DFT results

DFT (PBEsol) predicts that defect chalcopyrite mercury thiogallate [I-4, no. 82] has a second-order elastic constant C44 of 33.22 GPa, a Poisson's ratio from the Hill-averaged bulk and shear moduli of 0.265, a longitudinal sound velocity v_l (polycrystalline) of 3.785 km s⁻¹, a shear sound speed (polycrystalline) of 2.139 km s⁻¹ and a θ_D from elastic constants of 252.0 K.